First-principles data

monolayer PtSe2 on a polar monolayer of α-In2Se3-type Ga2Se3, 1×1 on 1×1 cells, the polar layer strained to fit, the polar layer's dipole towards PtSe2, which lies on its fourfold side
functional: rev-vdW-DF2
remark: not checked against measurements
computed band gap: 0.6 eV

scandium-doped monoclinic HfO2, S.G. P21/c, 6.25% cation-site doping, O-site vacancies 1.56% compensating and 3.12% uncompensated, stress-free, one quasi-random Hf30Sc2O61 cell
functional: HSE
remark: not checked against measurements
computed band gap (counting any defect levels): 1.6 eV

La-substituted m-phase HfO2 (P21/c) with a La cation fraction of 6.25% and a compensating O-vacancy fraction of 1.56%, clamped to the polar phase's (001) plane at +1% biaxial strain, in its own lowest orientation, one quasi-random Hf30La2O63 cell
functional: HSE06 on r²SCAN+rVV10 geometries
remark: not checked against measurements
computed band gap (counting any defect levels): 5.2 eV

3-layer stack of BN in Ab Bc Ca stacking, sites lettered from the bottom, anions in capitals
functional: r²SCAN+rVV10
remark: not checked against measurements
computed band gap: 4.9 eV

tetragonal (P42/nmc) Hf0.5Zr0.5O2 with Be on 9.38% of the cation sites and compensating vacancies on 4.69% of the O sites, stress-free, one quasi-random Zr15Hf14Be3O61 cell
functional: HSE
remark: not checked against measurements; the tetragonal cell is distorted, and is tetragonal only on average
computed band gap (counting any defect levels): 5.5 eV

wz-GaN with a cation-site In concentration of 25%, stress-free, one quasi-random Ga36In12N48 cell
functional: HSE
remark: this method missed its lab check
computed band gap (counting any defect levels): 2.4 eV

ZrO2:(In,Nb) in the polar Pca2₁ phase, on 6.25% and 6.25% of cation sites respectively, stress-free, one quasi-random Zr28In2Nb2O64 cell, uniform polarization reversal with oxygen crossing the cation planes, through Pbcm
functional: HSE06 on r²SCAN+rVV10 geometries
computed band gap (at the transition state): 4.8 eV

antipolar orthorhombic (Pbca) ZrO2 with Si on 9.38% of the cation sites, stress-free, one quasi-random Zr29Si3O64 cell
functional: DFT-LDA
remark: not checked against measurements
computed band gap (counting any defect levels): 3.4 eV

TiO2 in the rutile structure with Ti partially replaced by Al and Ta (1 and 1, respectively, in 8 formula units), lowest arrangement found, (101) film clamped to the lattice of RuO2, space group P1
functional: HSE06 on r²SCAN+rVV10 geometries
remark: not checked against measurements; for one orientation of the dopants
computed band gap: 3.6 eV

Si-doped wurtzite Al0.75Sc0.25N with Si on 18.8% of cation sites and charge-compensating vacancies on 6.25% of cation sites, stress-free, one quasi-random Al24Sc12Si9N48 cell
functional: r²SCAN
remark: the same calculation in HSE06 missed its lab check
computed band gap (counting any defect levels): 2.9 eV

aluminum and vanadium co-doped HfO2, monoclinic P21/c polymorph, 3.12% and 3.12% of cation sites respectively, stress-free, one quasi-random Hf30AlVO64 cell
functional: DFT-LDA
remark: not checked against measurements
computed band gap (counting any defect levels): 1.6 eV

o-ZrO2 (Pca2₁, polar), (001) film at +2% biaxial strain, uniform polarization reversal through the tetragonal structure
functional: HSE06 on r²SCAN+rVV10 geometries
computed band gap (at the transition state): 5.8 eV